Crystal & Symmetry & Case & Theory & Result \\
\hline
Nb4Ta & I4/m, #87 & - & PET-MAD-S 1.6 (machine-learned potential) & E_f 0.0 eV/atom \\
Cd2S2Te3Zn3 (11-20) & R3m, #160 & 6.3 Å thin film & r²SCAN & ionization energy 5.7 eV \\